Calculated properties

Ag6Be3Sn2MoTe11Cl (Cm, No. 8) | r2SCAN+rVV10 | formation enthalpy -0.15 eV atom⁻¹
Mg2CdTe3 (Pnnm) | r2SCAN+rVV10 | G 12 GPa | modulus of elasticity 32 GPa